Computed values

r²SCAN+rVV10 predicts that the reaction Hf(MeCp)2Me(OMe) → Hf(MeCp)2(OMe)* + Me* (Hf(MeCp)2Me(OMe) = methoxo(methyl)bis(methylcyclopentadienyl)hafnium) at a full inhibitor layer of ethanol (bound by EtOH → C2H5O* + ½ H2; 5.7 per nm²) on bare Ru(0001) (1.57 nm² cell) (remark: an unconfirmed saddle; the inhibitors move aside, over an unknown barrier) has a Bader charge of the reacting Ru atom at the transition state of 0.17 e, a Bader charge of the reacting Hf atom at the transition state of 2.20 e and a Bader charge of the reacting C atom at the transition state of -0.36 e.